Calculated properties

rSCAN run on Nb₂Ti₆Si₇Ge (No. 47), at 2 GPa finished: electronic density of states near the Fermi level (within about 0.4 eV) = 0.549 states/eV per atom
DFT-PBE run on KRuO4 (I41/a) (remark: doubtful) finished: electronic density of states near the Fermi level (within about 0.4 eV) = 0.526 states/eV per atom, degree of spin polarisation around EF = 61.52 %
DFT-PBEsol run on Mo₇CrN₈ (No. 156), +2.4% biaxial strain in the (0001) plane (remark: doubtful: the average over energy may be far from the value at the Fermi level itself, and can even change the other way) finished: electronic density of states near the Fermi level (within about 0.4 eV) = 0.425 states/eV per atom
DFT-PBEsol run on HfZr₂N₃ (No. 164) finished: electronic density of states near the Fermi level (within about 0.4 eV) = 0.260 states/eV per atom, energy relative to the P6̄m2 ordering = 0.720 meV/atom